Calculated properties

NiVSi(110) (space group F$\bar{4}$3m), 3.8 Å thick
functional: GGA-PBEsol
work function Φ: 4.53 eV

MoSTe (space group R3m), two-dimensional crystal, 1-layer-thick film
functional: HSE06@PBE
computed direct gap E$_g$,dir: 1.897 eV